Simulation summary

rhombohedral ScHf$_{4}$Se$_{8}$ in R$\bar{3}$m | r2SCAN | permittivity at 633 nm (ε1) 6.4 | permittivity at 633 nm (ε2) 2.2